First-principles data

r2SCAN+rVV10 on rescaled rev-vdW-DF2 geometries predicts that the Pt_Pd defect 2.3 Å below the Pd(111) surface (remark: the same calculation in rev-vdW-DF2 missed its lab check on pure metals) has a substitution energy of Pt for Pd relative to bulk Pt and bulk Pd of -0.08 eV and a segregation energy relative to the equivalent site 4.5 Å below the surface (negative if this site is favored) of 0.04 eV.

PBE0-D3(BJ)//ωB97X-D3(BJ) gives the gas-phase ion-pair formation e⁻ + Si(allyl)H3 → SiH3⁻ + allyl⁺ + e⁻ (remark: not checked against measurements) an Eth (thermochemical, 0 K) of 9.75 eV.

r2SCAN gives migration of the Au interstitial in titanium monocarbide (space group No. 225) a Bader charge on Au at the saddle point of -0.23 e, an Au magnetic moment at the saddle point of 0.0 μB, a defect relaxation volume in the saddle-point configuration of 29.2 Å3, a closest Au-C contact in the saddle-point configuration of 1.93 Å and a closest Au-Ti contact in the saddle-point configuration of 2.26 Å.

r2SCAN+rVV10 predicts that a top Al atom (originally bonded to 5 F) carrying 2 C2H5 (the surface has 2 F fewer) on amorphous form of AlF3 (surface unit cell of 1.39 nm²) (remark: a state may be metastable; one site of one small amorphous model) has an Al Bader charge of 2.46 e, a sum of the Bader charges of the ligands of -1.48 e, a displacement of the Al atom toward the vacuum of 0.23 Å, a shortest Al–surface bond length of 1.79 Å and a CN of Al to the surface (remaining bonds, excluding ligands) of 2.

HSE06 on r2SCAN geometries predicts that an In atom (neighbours O at 2.02, 2.12, 2.12, 2.20 and 2.43 Å; nearest metal In at 3.02 Å; 5.57 Å from the defect) at an O vacancy holding one H (charge 0; as H on metal; the missing O was bonded to 1 In, 1 Ga and 1 Zn; nearest metals Zn at 1.4 Å, Ga at 2.0 Å, In at 3.0 Å, In at 3.2 Å and Ga at 3.3 Å) in melt-quenched amorphous InGaZnO4 (quench rate 270 K/ps) (remark: a learned potential made the glass; it may ionize in a larger cell; this form is never the stable one in HSE06) has a site-projected s spin magnetisation (PAW sphere) of 0.002 electrons, a np↑ − np↓ within the atomic PAW sphere of 0.001 electrons and a local d spin magnetization in the PAW sphere of 0.000 electrons.

PBEsol gives Ca-Zr co-doped wurtzite AlN with 8.33% Ca and 8.33% Zr on the cation sites ((0001) film, biaxial strain ε = -3%, one quasi-random cation arrangement in an Al40Ca4Zr4N48 cell) (remark: the same calculation in r2SCAN+rVV10 missed its lab check) a kt2 (electromechanical coupling) of 3.6 %.

rev-vdW-DF2 predicts that SiH3 adsorbed on the silicon-terminated (112) face of tetragonal MoSi2 already carrying 16.9 silicon adatoms per square nanometer (1.24 nm² surface supercell) (remark: the surface itself rearranges; the layer rearranges into a lower form than its reference; the layer has a lower arrangement that the search missed) has a shortest bond from adsorbate Si to surface Si of 2.35 Å and a longest Si-H bond length in the adsorbate of 1.50 Å.

scalar-relativistic r2SCAN gives an isolated neutral As–La atom pair (most stable electronic state found) an energy spacing of the two most stable electronic configurations identified at an interatomic distance of 2 Å of 0.46 eV and an energy spacing of the two most stable electronic configurations identified at an interatomic distance of 2.2 Å of 0.63 eV.